When ScMg6Y (P4/mmm) is calculated with DFT-LDA, the formation energy is -0.05 eV/atom.

We ran r²SCAN on monoclinic Mg3S2Se2Zn (No. 5) and found that its formation energy is -1.39 eV/atom.